- Y5Ir3 (P6_3/mcm), structure optimized with r2SCAN: r2SCAN+SOC (remark: the structure isn't fully relaxed) product ρλ of resistivity and mean free path (constant mean free path, along a) 52.3 ×10⁻¹⁶ Ω m², product ρλ of resistivity and mean free path (constant mean free path, along c) 27.0 ×10⁻¹⁶ Ω m², product ρλ of resistivity and mean free path (constant mean free path, from the conductivity's mean over directions) 39.8 ×10⁻¹⁶ Ω m²